DFT results

crystal & system & functional & remark & E$_{TS}$ − E$_{IS}$, with the reactants adsorbed separately as the initial state [eV] \\
\hline
Langmuir-Hinshelwood step hfac* + H$_{2}$O* → Hhfac* + OH* on Rh(100) & Hhfac: hexafluoroacetylacetone (enol), hfac: hexafluoroacetylacetonate & optB88-vdW//rev-vdW-DF2 & the same calculation in rev-vdW-DF2 missed its lab check; a lower minimum lies just before the saddle & 0.02 \\
reaction Ni(tmeda)(C2H5)Cl* + H* → Ni(tmeda)Cl* + C2H6* on Al-terminated Ni2Al3(10-11) & tmeda: tetramethylethylenediamine & optB88-vdW//rev-vdW-DF2 & the same calculation in rev-vdW-DF2 missed its lab check; a bond is so stretched that an adsorbate may be little more than its pieces; a pose with a barely broken bond is lower & 1.60 \\
the reaction Ir(MeCp)(chd)* + H* → Ir(chd)* + MeCpH* on Ir(211) precovered with 5.5 H per nm² & 1.82 nm² cell, MeCpH: 1-methylcyclopentadiene, chd: 1,3-cyclohexadiene & RPBE//rev-vdW-DF2 & an adsorbate's ring lies on the surface, and has nearly left its metal; the barrier may be too low, as DFT didn't follow the whole path; a lower path may have been missed & 0.57 \\
reaction Mo(acac)3* + O* → Mo(CH3C(O)CC(CH3)O)(acac)2* + OH* on Mo(110) precovered with 6.8 O per nm² & 1.75 nm² cell, acac: acetylacetonate & optB88-vdW//rev-vdW-DF2 & the same calculation in rev-vdW-DF2 missed its lab check on clean surfaces' barriers; close to its periodic image, so may depend on the cell's size & 2.20 \\
elementary step CH$_{2}$C(C)C(CH$_{3}$)CO* + O* → CHC(C)C(CH$_{3}$)CO* + OH* on Ru(10$\bar{1}$5) & - & r²SCAN+rVV10//rev-vdW-DF2 & the same calculation in rev-vdW-DF2 missed its lab check; the barrier may be far too high, as the path may not begin at the reactant's lowest pose & 2.04 \\
step in which adsorbed HfNI$_{2}$ and adsorbed H react to give adsorbed HfNI and adsorbed HI on Hf/N-terminated HfN(100) & - & rev-vdW-DF2 & this method missed its lab check; close to its periodic image, so may depend on the cell's size; freeing the products takes more than this barrier; the path's real top is probably higher; only an estimate, as no saddle converged; a reactant or product has no intact minimum & 3.03 \\
AlH$_{3}$I* + ZrI$_{3}$* → ZrHI$_{3}$* + AlH$_{2}$I* over Al-terminated ZrAl$_{3}$(110) in the D0_23 structure & - & r²SCAN+rVV10//rev-vdW-DF2 & the same calculation in rev-vdW-DF2 missed its lab check & 0.19 \\